First-principles data

compound  functional  remark  thermodynamic threshold energy at 0 K [eV]
gas-phase dissociative electron attachment e⁻ + PMe2(NCO) → PMe2⁻ + NCO  B2GP-PLYP-D3(BJ)//ωB97X-D3(BJ)  not checked against measurements  3.44